Within HSE06, Nb on Zr's site next to a vacancy of O in monoclinic ZrO2 (space group P21/c) (charge -1, spin 1, on the O site with 4 Zr at a mean 2.21 Å, about C1 symmetry, nucleus: Zr with 6 O at 2.01 to 2.32 Å, 3.3 Å from the atom with the most spin) (remark: hardly checked against measurements for such a metal; the isotropic part is numerically unsure by about 3 MHz; the isotropic part lacks core polarization) is found to have an isotropic hyperfine parameter a for zirconium-91 of 7.02 MHz.
Within PBEsol on HSE06 geometries, the oxygen self-interstitial neighboring a silicon-for-hafnium substitution (O_i–Si_Hf) in ordered Hf0.5Zr0.5O2 (space group #7) (polar orthorhombic phase, Hf and Zr in alternate (001) planes, charge -1, spin 1/2, about C1 symmetry, nucleus: Zr with 8 O at 2.13 to 2.45 Å, 2.29 Å from the atom with the most spin) (remark: this charge is never the stable one; the isotropic part is numerically unsure by about 3 MHz; the isotropic part lacks core polarization) is found to have an isotropic hyperfine parameter a for zirconium-91 of 9.22 MHz.